Simulation summary

BiRhS [P213] was studied in r2SCAN+rVV10, where its ΔH<sub>f</sub> equals -0.52 eV per atom. Within r2SCAN+rVV10, TlGaF4 [Pnma] is found to have a calculated direct gap E<sub>g</sub>^dir of 4.52 eV. Within rev-vdW-DF2, CaTiBr6 [R3] is found to have a volume of 30.7 A^3/atom. Within r2SCAN, Be4P6N12S [P1] is found to have a volume of 10.7 A^3/atom. Within LDA, the praseodymium ruthenium phosphide PrRu2P2 [I4/mmm] (remark: 4f moments left out) is found to have a net magnetization of 0.00 Bohr magnetons per atom. Within r2SCAN, Zr<sub>2</sub>Tl<sub>2</sub>C [#164] is found to have a net magnetization of 0.00 Bohr magnetons per atom. Y<sub>5</sub>Pd<sub>2</sub>Tl [#123] was studied in r2SCAN, where its ΔH<sub>f</sub> equals -0.55 eV per atom. Within r2SCAN+rVV10, Lu<sub>2</sub>HgS<sub>4</sub> [#2] is found to have a ΔH<sub>f</sub> of -1.70 eV per atom. Within r2SCAN+rVV10, K<sub>6</sub>PCl<sub>3</sub> [#146] is found to have a volume of 37.9 A^3/atom. Substitutional Te on the I site in CuI [#160] was studied in r2SCAN, against HSE06's band edges, where its acceptor energy level E<sub>A</sub> measured from the top of the valence band equals 1.04 eV and its distance of the deepest charge transition level from the closer band edge equals 1.04 eV. Within PBE, ThB4 [P4/mbm] is found to have a theoretical density of 8.44 g/cm³, an energy relative to competing phases of -143 meV/atom, a cohesive energy per atom of 6.88 eV per atom and a total density of states (TDOS) at E<sub>F</sub> of 0.23 per eV per atom. Experiment gives it a density of 8.44 g/cm³ (X-ray density) and a cohesive energy of 6.38 eV per atom (tetragonal, atomization energy from thermochemical data at 298 K). BaSe [Pm-3m] was studied in r2SCAN+rVV10, where its net magnetization equals 0.00 Bohr magnetons per atom.